| crystal | system | theory | remark | film energy relative to the polar orthorhombic phase (Pca2_1) film [meV per formula unit] |
|---|---|---|---|---|
| tetragonal (P42/nmc) ZrO2 with Mg on 3.12% of the cation sites and compensating vacancies on 1.56% of the O sites | clamped to the polar phase's (001) plane at -1% biaxial strain, in its own lowest orientation, one quasi-random Zr31MgO63 cell | LDA | the same calculation in r2SCAN+rVV10 missed its lab check | -1.9 |